Computed values

With DFT-HSE06, we obtain for tetragonal Pd2BiLiO4 (P4/nmm, #129) a theoretical E_gap of 1.67 eV.

With DFT-HSE06, we obtain for tetragonal indium antimony telluride (I4/mmm, #139) a theoretical E_gap of 0.00 eV.

Calculations on monoclinic ReEuSr2O6 (P21/c, #14) with DFT-HSE06 yield a theoretical E_gap of 0.61 eV.

With r²SCAN+rVV10, we obtain for monoclinic Y6AsTe2Se3 (C2/m, #12) a theoretical E_gap of 0.00 eV.

Calculations on monoclinic Bi10Ca2O17 (Cm, #8) with DFT-HSE06 yield a theoretical E_gap of 2.91 eV.

With DFT-HSE06, we obtain for tetragonal UCaLiF8 (I-4, #82) a theoretical E_gap of 3.48 eV.

Calculations on NaLi2IrCl6 (R3) with DFT-HSE06 yield a theoretical E_gap of 3.68 eV.

Calculations on tetragonal AlTcSi (P4/nmm, #129) with DFT-HSE06 yield a theoretical E_gap of 1.37 eV.

With DFT-r2SCAN, we obtain for WTeO6 (Fm-3m) a theoretical E_gap of 2.27 eV.

Calculations on tetragonal Au3Pd4Sb (I4/mmm, #139) with DFT-HSE06 yield a theoretical E_gap of 0.00 eV.

Calculations on Li4UPu3S8 (R-3m) with DFT-HSE06 yield a theoretical E_gap of 0.37 eV.

With DFT-HSE06, we obtain for orthorhombic Fe2Se (Cmcm, #63) a theoretical E_gap of 0.00 eV.

Calculations on ZnFeSi4O10 (P4/ncc) with r²SCAN+U yield a theoretical E_gap of 3.58 eV.

Calculations on monoclinic PuZn2Br8 (C2/m, #12) with r²SCAN+rVV10 yield a theoretical E_gap of 0.25 eV.

Calculations on Pd3Au4Zn2 (Immm) with DFT-HSE06 yield a theoretical E_gap of 0.00 eV.

With r²SCAN+rVV10, we obtain for trigonal AgSb4Se7 (P-3m1, #164) a theoretical E_gap of 0.00 eV.